Calculated properties

| compound | symmetry | theory | shear elastic modulus [GPa] | Young's modulus [GPa] |
|---|---|---|---|---|
| C3 N8 O6 | P2₁2₁2 | r²SCAN+D4 | 6 | 16 |
| scandium titanium nitride (ScTi₉N₉) | P-1 | DFT-r2SCAN | 171 | 420 |
| Cu2 S3 Si1 | Cmc2₁ | DFT-r2SCAN | 40 | 104 |
| TaNb2B6 | P6/mmm | DFT-r2SCAN | 213 | 518 |
| KSi3As3 | Pbam | DFT-r2SCAN | 21 | 51 |
| Zr2Co5AlB2 | P4/mbm | DFT-r2SCAN | 119 | 299 |
| cupromolybdite (Cu₃Mo₂O₉) | - | r²SCAN+U+rVV10 | 29 | 75 |
| rubidium manganese oxide (Rb₂Mn₃O₄) | C2/c | r²SCAN+U | 25 | 65 |
| NdCoZn4 | P-6m2 | DFT-r2SCAN | 46 | 119 |
| K₄P₂O₆·4H₂O | P2₁/c | r²SCAN+rVV10 | 7 | 19 |
| Ba1 Br1 N1 Sr1 | R3m | DFT-r2SCAN | 23 | 60 |
| Bi1 Ge1 Te3 | R-3 | r²SCAN+rVV10 | 14 | 35 |
| intermetallic AgZn₂Al | R-3m | DFT-r2SCAN | 37 | 99 |
| Nb2 S1 Se2 | P2₁/m | DFT-r2SCAN | 49 | 121 |
| Li2Mo3S4 | P1 | DFT-r2SCAN | 38 | 98 |
| calcium germanide (CaGe) | Cmcm | DFT-r2SCAN | 38 | 92 |
| strontium aluminum oxide (Sr₃Al₂O₆) | C2/c | DFT-r2SCAN | 51 | 119 |
| intermetallic LiCu₂ | Immm | DFT-r2SCAN | 32 | 85 |
| nickel tantalum oxide (NiTaO₄) | Cmmm | DFT-r2SCAN | 93 | 242 |
| silver gallium aluminum sulfide (Ag₂GaAlS₄) | I-4 | DFT-r2SCAN | 20 | 55 |
| lithium zinc titanium oxide (Li₃Zn₃Ti₆O₁₆) | P2₁ | r²SCAN+U | 68 | 174 |
| La3YO6 | Ia-3 | DFT-r2SCAN | 46 | 123 |
| intermetallic Mg₄Rh₃Ag | R-3m | DFT-r2SCAN | 56 | 145 |
| Bi2FeGaO6 | P1 | r²SCAN+U | 46 | 116 |